Computed values

Zr-doped (10-12)[1-210] symmetric tilt GB in hcp Ru, lowest-energy site, one solute atom per 0.69 nm² by r2SCAN => minimum Zr-Ru distance from the solute 2.63 Å, Bader charge of the Zr solute 1.62 e, Voronoi polyhedral volume of the Zr solute atom 15.8 Å3